Calculations on the reaction RuCl2(CO)2* → RuCl2(CO)* + CO* on Ru(0001) precovered with 5.9 N per nm² (1.02 nm² cell) with r²SCAN+rVV10//rev-vdW-DF2 (remark: the same calculation in rev-vdW-DF2 missed its lab check on clean surfaces' barriers; the barrier may be too high, as the path starts above the reactants' lowest state; the saddle has no imaginary mode on a rigid slab) yield an activation energy from the adsorbed reactant of 1.11 eV and an E_TS(covered) − E_TS(clean), both relative to the gas phase of 2.38 eV.

With optB88-vdW//rev-vdW-DF2, we obtain for H₂* dissociation to 2 H* on Ni(111) (remark: the same calculation in rev-vdW-DF2 missed its lab check; it probably has a faster way to split) an activation energy from the adsorbed reactant of 0.10 eV and an apparent activation barrier, referenced to the gas-phase reactant of -0.09 eV.

Calculations on the surface reaction Al(CH₃)₃I_ads → Al(CH₃)₂I_ads + CH₃_ads on Al₃Ta(110), Al termination with optB88-vdW//rev-vdW-DF2 (remark: the same calculation in rev-vdW-DF2 missed its lab check; only an estimate, as no saddle converged) yield an activation energy from the adsorbed reactant of 0.47 eV.

Calculations on conversion of the ring species cyclo[CH(CH₃)CH₂CH₂CH₂CH₂]* to cyclo[C(CH₃)CH₂CH₂CH₂CH₂]* with release of H* onto Al/Sc-terminated Al₃Sc(111) with optB88-vdW//rev-vdW-DF2 (remark: the same calculation in rev-vdW-DF2 missed its lab check) yield an activation energy from the adsorbed reactant of 1.24 eV and an apparent activation barrier, referenced to the gas-phase reactant of 0.59 eV.

With optB88-vdW//rev-vdW-DF2, we obtain for the reaction Ni(tmeda)(C2H5)Cl* → Ni(tmeda)Cl* + C2H5* on Al/Ni-terminated NiAl(110) (tmeda: tetramethylethylenediamine) (remark: the same calculation in rev-vdW-DF2 missed its lab check) an activation energy from the adsorbed reactant of 1.01 eV.

With optB88-vdW//rev-vdW-DF2, we obtain for CH₃C(O)CC(CH₃)O(ads) → CH₃C(O)CC(CH₂)O(ads) + H(ads) on the Mo(110) surface (remark: the same calculation in rev-vdW-DF2 missed its lab check) an activation energy from the adsorbed reactant of 0.73 eV.

Calculations on dissociation of adsorbed CCCCC into adsorbed CCCC and adsorbed C on the Si-terminated (112) surface of tetragonal MoSi₂ with rev-vdW-DF2 (remark: this method missed its lab check; the surface itself rearranges) yield an activation energy from the adsorbed reactant of 1.92 eV.

Calculations on the reaction Cu(hfac)2* → Cu(hfac)* + hfac* on Al-terminated θ-CuAl2(001) precovered with 3.8 CH3 per nm² (1.83 nm² cell, hfac: hexafluoroacetylacetonate) with r²SCAN+rVV10//rev-vdW-DF2 (remark: the same calculation in rev-vdW-DF2 missed its lab check on clean surfaces' barriers; the surface itself rearranges; it may split as it lands; the saddle has no imaginary mode on a rigid slab; the search may have missed a lower arrangement of the layer) yield an activation energy from the adsorbed reactant of 0.18 eV.

With r²SCAN+rVV10//rev-vdW-DF2, we obtain for the dissociation of adsorbed SiFCH₃ into adsorbed CH₃ and adsorbed SiF on the Ru/Si-terminated (110) surface of CsCl-type RuSi (remark: the same calculation in rev-vdW-DF2 missed its lab check) an activation energy from the adsorbed reactant of 1.21 eV.

With rev-vdW-DF2, we obtain for the elementary step AlCl₃F* + * → AlCl₃* + F* on RuAl(100) with Al termination (remark: this method missed its lab check) an activation energy from the adsorbed reactant of 0.67 eV.

With r²SCAN+rVV10//rev-vdW-DF2, we obtain for CH₃CH(CH₂)NC(CH₃)NC(CH₂)CH₃(a) → CH₃C(CH₂)NC(CH₃)N(a) + CH₃CHCH₂(a) on the copper (111) surface (remark: the same calculation in rev-vdW-DF2 missed its lab check) an activation energy from the adsorbed reactant of 1.24 eV.

With r²SCAN+rVV10//rev-vdW-DF2, we obtain for H₂* → 2 H* on Cp-precovered Rh(111) (1.3 Cp/nm²) (slab cell with a surface area of 1.57 nm²) (remark: the same calculation in rev-vdW-DF2 missed its lab check on clean surfaces' barriers; it may split as it lands; the slab's lower magnetic state isn't used) an activation energy from the adsorbed reactant of 0.00 eV.

Calculations on the elementary step CH₃O* + * → HCHO* + H* on CoSi₂(111) with Si termination with RPBE//rev-vdW-DF2 yield an activation energy from the adsorbed reactant of 1.26 eV.

Calculations on the reaction Rh(Me-amd)* → Rh(CH3NC(CH2)NCH3)* + H* on Si-terminated MnP-type RhSi(011) (axes b < a < c) (Me-amd: N,N'-dimethylacetamidinate) with RPBE//rev-vdW-DF2 yield an activation energy from the adsorbed reactant of 1.62 eV.

With optB88-vdW//rev-vdW-DF2, we obtain for the elementary step Al(CH₃)F* + * → Al(CH₃)* + F* on Al₃Ti(110) with Al termination (remark: the same calculation in rev-vdW-DF2 missed its lab check) an activation energy from the adsorbed reactant of 0.52 eV.

Calculations on Al(CH₃)Br₂(ads) → Al(CH₃)Br(ads) + Br(ads) on Al-terminated γ-TiAl(110) with RPBE//rev-vdW-DF2 yield an activation energy from the adsorbed reactant of 0.13 eV and an apparent activation barrier, referenced to the gas-phase reactant of -0.86 eV.

Calculations on the elementary step SiFI* + * → SiI* + F* on TaSi₂(101̄2) with Si termination with RPBE//rev-vdW-DF2 (remark: the surface itself rearranges) yield an activation energy from the adsorbed reactant of 0.35 eV.

Calculations on the surface reaction CHCHC_ads → CCHC_ads + H_ads on C54-type TiSi₂(131) terminated by both Si and Ti atoms (axis convention a < b < c) with r²SCAN+rVV10//rev-vdW-DF2 (remark: the same calculation in rev-vdW-DF2 missed its lab check) yield an activation energy from the adsorbed reactant of 1.04 eV.

With r²SCAN+rVV10//rev-vdW-DF2, we obtain for the reaction Ir(CH2CHCH2)(CO)2* → Ir(CH2CHCH2)(CO)* + CO* on Al/Ir-terminated IrAl(110) (remark: the same calculation in rev-vdW-DF2 missed its lab check) an activation energy from the adsorbed reactant of 0.26 eV.

Calculations on SiCl₂CH₂CHCH₂* → CH₂CHCH₂* + SiCl₂* on Ni-terminated δ-Ni₂Si(100) (b < a < c) with r²SCAN+rVV10//rev-vdW-DF2 (remark: the same calculation in rev-vdW-DF2 missed its lab check) yield an activation energy from the adsorbed reactant of 1.04 eV.

Calculations on CH₂CCHC(CH₂)O(ads) → CH₂CCHCCH₂(ads) + O(ads) on Si-terminated PtSi(011) (axes b < a < c) with RPBE//rev-vdW-DF2 yield an activation energy from the adsorbed reactant of 1.74 eV.

Calculations on the reaction C2H5* → CH3* + CH2* on Al/Co-terminated CoAl(110) with r²SCAN+rVV10//rev-vdW-DF2 (remark: the same calculation in rev-vdW-DF2 missed its lab check; the slab's lower magnetic state isn't used) yield an activation energy from the adsorbed reactant of 1.20 eV.

With r²SCAN+rVV10//rev-vdW-DF2, we obtain for the dissociation of adsorbed IrH into adsorbed Ir and H on Ir(111) (remark: the same calculation in rev-vdW-DF2 missed its lab check) an activation energy from the adsorbed reactant of 0.43 eV.

Calculations on hydrogen transfer from adsorbed CH₃NCH₂ to the Si-terminated TiSi(210) surface (b < c < a setting) to form adsorbed CH₃NCH with optB88-vdW//rev-vdW-DF2 (remark: the same calculation in rev-vdW-DF2 missed its lab check) yield an activation energy from the adsorbed reactant of 0.77 eV and an apparent activation barrier, referenced to the gas-phase reactant of -0.89 eV.

Calculations on SiHCl₂* → SiCl₂* + H* on Co/Si-terminated CoSi(100) with rev-vdW-DF2 (remark: this method missed its lab check; the top lies below the separated reactants or products) yield an activation energy from the adsorbed reactant of 0.20 eV.

Calculations on the elementary step SiFN(CH₃)₂* + * → SiN(CH₃)₂* + F* on NbSi₂(101̄2) with Si termination with RPBE//rev-vdW-DF2 yield an activation energy from the adsorbed reactant of 0.80 eV.

Calculations on the reaction HCO* → CO* + H* on Si-terminated Mo3Si(110) with rev-vdW-DF2 (remark: this method missed its lab check; the saddle is mainly another motion than the bond's breaking) yield an activation energy from the adsorbed reactant of 0.51 eV.

Calculations on WO(C₂H₅)Cl₃(ads) → WO(C₂H₄)Cl₃(ads) + H(ads) on the W(110) surface with rev-vdW-DF2 (remark: this method missed its lab check) yield an activation energy from the adsorbed reactant of 0.68 eV.

Calculations on the dissociation of MoO(NH₂)Cl₄* into MoOCl₄* and NH₂* on Mo/N-terminated β-Mo₂N(001) with RPBE//rev-vdW-DF2 (remark: the barrier may be too low, as DFT didn't follow the whole path) yield an activation energy from the adsorbed reactant of 0.52 eV.

With optB88-vdW//rev-vdW-DF2, we obtain for the reaction Ni(tmeda)Cl* → NiCl* + tmeda* on Si-terminated NiSi2(111) (tmeda: tetramethylethylenediamine) (remark: the same calculation in rev-vdW-DF2 missed its lab check; the barrier may be far too high, as the path may not begin at the reactant's lowest pose) an activation energy from the adsorbed reactant of 0.74 eV.

Calculations on the splitting of CH₂NCH₂* into CH₂N* and CH₂* on the tetragonal WSi₂(112) surface with silicon as the outermost layer with r²SCAN+rVV10//rev-vdW-DF2 (remark: the same calculation in rev-vdW-DF2 missed its lab check; the surface itself rearranges) yield an activation energy from the adsorbed reactant of 1.99 eV.

With rev-vdW-DF2, we obtain for the reaction Rh(acac)(CO)2* → Rh(CH3C(O)CC(CH3)O)(CO)2* + H* on Al/Rh-terminated RhAl(110) (acac: acetylacetonate) (remark: this method missed its lab check; further bonds break past the saddle) an activation energy from the adsorbed reactant of 0.33 eV and an apparent activation barrier, referenced to the gas-phase reactant of -2.44 eV.